Compound; Symmetry; Case; experiment; Method; Remark; Calculated band gap [eV]
YbFeIn2; Cmcm; -; -; PBEsol+SOC; 4f levels left out; 0.0
beta-silicon nitride; No. 176; uniaxial strain ε = -0.8% along [0001]; unstrained Si3N4 (amorphous): band gap 5.0 eV (approximate value); DFT (LDA); -; 4.2
Hf2VSi2Ge; No. 65; -; -; PBEsol+DMFT; -; 0.0
gallium(III) chloride; No. 14; external pressure of 8 GPa; -; HSE06+D3(BJ); -; 4.6
gallium sesquisulfide; No. 109; uniaxial strain ε = -2% along [001]; unstrained Ga2S3 (Cc): band gap 3.2 eV; DFT-HSE06; -; 3.8
Sr2CuMn3P4; No. 115; -; -; DFT-HSE06; -; 0.0
C6H22Br4N2Sn; No. 2; external pressure of 4 GPa; -; RS-DDH; -; 6.4
NiPd5Si3; No. 119; uniaxial strain ε = -1.5% along [100]; -; DFT (LDA); -; 0.0
PbCd3S4; No. 6; (001) plane strained biaxially by +1.5%; -; DFT-r2SCAN; -; 1.3
Hg2Be4Se3Te3; P3m1; -; -; GW (G0W0@HSE06); -; 0.9
Ta3Ti2W3; No. 71; -; -; DFT-PBEsol; -; 0.0
3C-silicon carbide; -; (111) plane strained biaxially by +2%; unstrained SiC (3C, F-43m): band gap 2.2 eV (bulk); PBE0; -; 2.9
TlH2N; P21/m; +1.5% biaxial strain in the (001) plane, other dimensions held; -; r²SCAN-L; doubtful: a control may not isolate what it is meant to, or may not be quite as described; 1.0
ordered MgS0.25Se0.5Te0.25; No. 21; chemically ordered, P-4m2; -; DFT-HSE06; -; 2.8
C2H6Zn; P21/c; on the lattice of C2H6Cd; -; HSE06+D3; -; 5.4
Cr3WTi2C6; No. 12; uniaxial strain ε = -4.5% along [010]; -; DFT-r2SCAN; -; 0.0
Zr2TaS5Te; No. 8; (001) plane strained biaxially by -1%; -; HSE06+D3(BJ); -; 0.0
SrMnIrAs2; No. 22; uniaxial strain ε = -1.6% along [001]; -; PBEsol+DMFT; -; 0.0
ScNiO3; No. 161; -; -; HSE12s; -; 0.0
stibnite-type bismuth trisulfide; -; (100) plane strained biaxially by +3%; unstrained Bi2S3 (orthorhombic, Pnma): band gap 1.3 eV; HSE06+D3(BJ); -; 2.1
Cs2TeCl4I2; No. 87; -; -; DFT-HSE06; -; 2.5
MoRhCoCu; No. 216; -; -; DFT-r2SCAN; not the ground state; 0.0
LaAlCl6; No. 5; at the lattice parameters of YAlCl6; -; rev-vdW-DF2; -; 4.3
Ca2Si3O8; No. 12; (001) plane strained biaxially by +0.5%; -; B3PW91; -; 6.6